DFT results

Mg-Ni-In compound Mg3Ni2In2 (R-3m, No. 166), (10-11)-oriented surface, 11.5 Å film / LDA / DOS within ~0.2 eV of E_F: 0.479 states/eV per atom
FrTlCl3, (110) film, about 8 Å thick, with I for the outermost Cl / HSE / calculated band gap: 1.28 eV
Mg-Ru-In compound Mg2RuIn (P6_3/mmc, No. 194), (0001)-oriented surface, 4.2 Å film / r²SCAN (remark: doubtful) / DOS within ~0.2 eV of E_F: 0.753 states/eV per atom
Mo3Se7TeW (P3m1, No. 156), indium at the tungsten position (In_W), 1 in 4 / LDA (remark: doubtful) / total spin magnetic moment of the cell: 0.076 μB / highest spin moment of any atom: 0.013 μB
Zr-Ag-Cu compound ZrAgCu (P-6m2, No. 187), neutral interstitial carbon atom (C_i), 36-atom cell / r²SCAN / maximum host-atom displacement Δr_max: 0.329 Å
Ti2CO (I41/amd), (110) surface, 9.0 Å film / r²SCAN / mean nearest-neighbour distance: 2.033 Å / film thickness (nucleus to nucleus): 7.589 Å / smallest interatomic separation: 1.978 Å
hafnium nitride (Hf3N4) (C2/m, No. 12), (001)-oriented surface, 10.8 Å film / HSE / electron affinity χ: 3.18 eV
Ca-La-Ru-Sn compound CaLaRu2Sn2 (P4mm, No. 99), bismuth at the tin position (Bi_Sn) (site 2 of 2), 1 in 8 / HSE / DOS within ~0.4 eV of E_F: 0.421 states/eV per atom
Ru2Co3NiAl6 (Pmmm), neutral Al vacancy (next to 6 Al, 4 Co, 2 Ni and 2 Ru), 24-atom cell / HSE / DOS within ~0.4 eV of E_F: 0.277 states/eV per atom
PtNiCuRu (Imm2) / HSE / calculated band gap: 0.00 eV
ilmenite-type ZnTiO3 (R-3), (10-11) surface, 8.4 Å film / HSE / surface energy γ: 1.11 J m-2
V-Fe-Pt compound V2FePt3, (010)-oriented film, about 11 Å thick ({110} on the underlying tetragonal axes), with Co for the outermost Pt / PBEsol+DMFT / highest long-lived on-site d-electron moment in the paramagnetic (PM) phase: 0.865 μB / instantaneous d-shell moment (maximum over sites): 2.175 μB / mass enhancement m*/m: 1.944
Ta-W-Mo compound TaW2Mo4 (I4mm, No. 107), neutral tantalum on the tungsten site (Ta_W) (8-fold site), 35-atom cell / HSE / DOS within ~0.4 eV of E_F: 0.328 states/eV per atom
CaTi2Ir2 (I4/mmm), (100) surface, 4.2 Å film / HSEsol+SOC / calculated band gap: 0.00 eV
MgS7TeZn7 (P1, No. 1), neutral missing zinc atom (v_Zn) (site 6 of 7), 32-atom cell / LDA (remark: doubtful: the moment doesn't fit the electron count, so bands are partly filled on this k-mesh) / total spin magnetic moment of the cell: 1.109 μB / highest spin moment of any atom: 0.408 μB
Ag-Cu-Sn compound Ag5CuSn2 (Fmm2, No. 42) / AM05 / DOS within ~0.4 eV of E_F: 0.273 states/eV per atom